Calculated properties

HSE06 run on Hg₄CdZnS₂Se₄ (Cm) finished: cell length a = 7.342 Å, b-axis lattice constant = 12.76 Å, lattice parameter c = 6.932 Å, D_calc = 6.954 g/cm^3, mean nearest-neighbour distance = 2.520 Å, cell angle beta (conventional cell) = 90.11 deg